DFT results

Ru (0001), bare, tetrakis(dimethylamido)hafnium adsorbed on a full inhibitor layer of C6H6 (bound by C6H6 → C6H6*; 2.5 per nm²), less one molecule per cell,, cell footprint 1.57 nm² by optB88-vdW//r2SCAN+rVV10 (remark: not checked against measurements; the inhibitors move aside, over an unknown barrier) -> molecular adsorption energy (negative if bound) -0.96 eV
amorphous SiO2 with 4.1 OH per nm², tricarbonyl(1,3-cyclohexadiene)ruthenium adsorbed on a full inhibitor layer of trimethoxy(propyl)silane (bound by Si(nPr)(OMe)3 + H* → SiC5H13O2* + CH4O; 2.8 per nm²), 1.45 nm² cell by rev-vdW-DF2//r2SCAN+rVV10 (remark: not checked against measurements; one patch of a glass that a learned potential made; the slab has a lower form) -> molecular adsorption energy (negative if bound) -0.53 eV
NH2/NH-terminated amorphous Si3N4 (4.3 NH2/nm², 4.3 NH/nm²), trichloro(cyclopentadienyl)hafnium adsorbed on a full inhibitor layer of acetic acid (bound by AcOH + NH2* → C2H3O2* + NH3; 4.3 per nm²), less one molecule per cell,, cell footprint 1.16 nm² by r2SCAN+rVV10 (remark: not checked against measurements; one patch of a glass that a learned potential made; the slab has a lower form) -> molecular adsorption energy (negative if bound) -1.46 eV
bare W(110), HfCl4 adsorbed on a full inhibitor layer of tris(dimethylamino)(methyl)silane (bound by SiMe(NMe2)3 → SiC5H15N2* + C2H6N*; 1.3 per nm²), less one molecule per cell,, 1.48 nm² cell by rev-vdW-DF2//r2SCAN+rVV10 (remark: not checked against measurements) -> molecular adsorption energy (negative if bound) -2.86 eV
bare Mo(110), MoCl5 adsorbed on a full inhibitor layer of pyridine (bound by pyridine → C5H4N* + ½ H2; 4.6 per nm²), less one molecule per cell,, 1.54 nm² cell by r2SCAN+rVV10 (remark: not checked against measurements; the adsorbed precursor is ionized, so this holds only at about one per cell) -> molecular adsorption energy (negative if bound) -2.58 eV
clean TiN (100) facet, methoxo(methyl)bis(methylcyclopentadienyl)hafnium adsorbed, cell footprint 1.16 nm² by RPBE//r2SCAN+rVV10 (remark: not checked against measurements) -> molecular adsorption energy (negative if bound) 1.04 eV